Calculated properties

hybrid DFT (HSE06) run on ScAl7N8 in Cm, Ni on Al's site, an ordered alloy, on the 2a site with 4 N neighbours at a mean 1.91 Å, with the pure elements as reservoirs (remark: a hybrid suits this metal reservoir poorly; not checked against measurements) finished: defect formation energy at the valence band maximum (q = -2) = 11.01 eV
HSE06 on r²SCAN geometries run on amorphous InGaZnO4 of low density (5.53 g/cm³), O atom (bonded to 1 In, 1 Ga and 2 Zn; 2.92 Å from the defect) at interstitial H (charge -1; as H on metal; nearest metals Zn at 1.6 Å, Zn at 2.0 Å, Zn at 2.6 Å, Ga at 3.1 Å and Ga at 3.2 Å) (remark: such values missed their lab check; a learned potential made the glass; usually not the lowest form at this charge) finished: ¹⁷O quadrupole coupling C_Q (eQV_zz/h) = 3.97 MHz